Simulation summary

Nb7V in No. 139, neutral Nb vacancy defect (next to 12 Nb and 2 V), 32-atom cell, V-rich
functional: DFT (PBEsol)
E_f: 2.96 eV

SnGe4C in I-4m2, Ga substituting for Ge (next to 2 Ge and 2 Sn), 1 in 20
functional: HSE06 hybrid DFT
electronic density of states near the Fermi level (within about 0.4 eV): 0.110 states/eV per atom